First-principles data

transition-state theory on r2SCAN+rVV10 with PBEsol's prefactor gives a single Co adatom at a densely packed step edge of Rh(100) (remark: this method missed its lab check on barriers; the program warned about an electronic state; the slab's magnetism may be an artefact) a rate constant k(25 °C) per path for descent of the step by hopping of 3.1e-08 s⁻¹, a rate constant k(100 °C) per path for descent of the step by hopping of 0.00033 s⁻¹, a rate constant k(250 °C) per path for descent of the step by hopping of 13 s⁻¹ and a rate constant k(400 °C) per path for descent of the step by hopping of 4700 s⁻¹.